Computed values

## ZnInF5 (C2/c), neutral F vacancy (site 2 of 3), 28-atom cell, from the pure elements
r²SCAN results
formation energy E_f: 5.36 eV

## scheelite GdNbO4, (001) facet, 5.5 Å film
N12 results
net magnetic moment μ: 1.17 μB per atom

## V2Se3 (P21/m), (010) facet, 9.8 Å film
GGA-PBEsol results
mean nearest-neighbour (NN) spacing: 2.365 Å
vertical distance between the film's topmost and bottommost nuclei: 9.161 Å
minimum interatomic distance: 2.270 Å

## NbPt6In (P4/mmm), Ta-on-Nb substitution, 1 in 4
GGA-PBEsol results
electronic density of states near the Fermi level (within about 0.4 eV): 0.376 states/eV per atom

## W3VS4Te4 (P3m1)
GGA-PBEsol results
spin polarisation near the Fermi level: -20.53 %
largest local spin magnetic moment μ_spin: 0.971 Bohr magnetons

## Sr3Al2SnO9 (P-3m1)
OFR2 results
remark: doubtful: the average over energy may be far from the value at the Fermi level itself, and can even change the other way
electronic density of states near the Fermi level (within about 0.4 eV): 0.581 states/eV per atom

## ZrTi3Fe4H4 (Fmm2)
GGA-PBEsol results
bulk elastic modulus: 192 GPa

## Na3LiCa2N2I2 (Fmmm), Sb-on-Ca substitution, 1 in 6
r²SCAN results
cell spin magnetic moment: 1 Bohr magnetons
largest local spin magnetic moment μ_spin: 0.189 Bohr magnetons

## MgLa3Y2 (P4/mmm), (101) facet, 10.6 Å film
LDA results
work function φ: 3.24 eV

## CaMgPd (Pnma), (010) facet, 8.6 Å film
HSE06 results
work function φ: 3.29 eV

## MnGa2Se4 (I-4), Cr-on-Mn substitution, 1 in 5
r²SCAN results
a: 5.751 Å
length of lattice vector c: 10.69 Å
average distance from the dopant site to its 4 nearest neighbors: 2.519 Å
ΔV/V (per-atom volumes): 0.251 %

## Ba3Ti2PbO9 (P-3m1), neutral O vacancy (next to 2 Ti), 30-atom cell
r²SCAN results
calculated widest gap in the density of states around EF: 2.471 eV
calculated electronic gap between occupied and empty levels: 2.471 eV

## ZrCuGe (Pnma), Sc-on-Zr substitution, 1 in 8
r2SCAN+SOC results
electronic density of states near the Fermi level (within about 0.4 eV): 0.414 states/eV per atom

## Fe3Pt2Ni3 (P4mm), neutral H interstitial, 32-atom cell, from the pure elements
r²SCAN results
formation energy E_f: 0.20 eV

## HfNbSe3Te (Pm)
HSE06 results
remark: doubtful: it includes the strain energy of another functional's geometry
ΔHf: -1.05 eV atom⁻¹

## CuBC4N4 (P-43m), Sn substituting for B, 1 in 4
v2-sregTM results
cell spin magnetic moment: 0.999 Bohr magnetons
largest local spin magnetic moment μ_spin: 0.120 Bohr magnetons

## PbAl2TiO6 (C2/c), (001) surface, 8.3 Å film
HSE06 results
valence band maximum below the vacuum level: 6.66 eV

## Sr2AlNbO6 (Fm-3m), Na substituting for Al, 1 in 4
r2SCAN+rVV10 results
ΔE_sub: 9.53 eV

## CaIrFeGe2 (I-4m2), (100) surface, 4.1 Å film
HSE06 results
calculated VBM–CBM gap: 0.00 eV

## Zr2Co2Au (P4/mbm)
LDA results
electronic density of states near the Fermi level (within about 0.2 eV): 0.934 states/eV per atom

## AlInGa2PSb3 (Pm)
MS2 results
remark: doubtful: it includes the strain energy of another functional's geometry
E_mix (ref. In2Ga2PSb3 and Al2Ga2PSb3, both Amm2): 5.735 meV atom⁻¹

## Co3PtCu3 (R3m), (11-20) facet, 5.1 Å film
r²SCAN results
net magnetic moment μ: 0.89 μB per atom

## Mg6ZnIn2 (P-62m), (10-10) facet, 14.0 Å film
r²SCAN results
electronic density of states near the Fermi level (within about 0.2 eV): 0.403 states/eV per atom

## YCu3Ga2 (P6/mmm), Zn-on-Ga substitution, 1 in 12
EV93 results
electronic density of states near the Fermi level (within about 0.4 eV): 0.477 states/eV per atom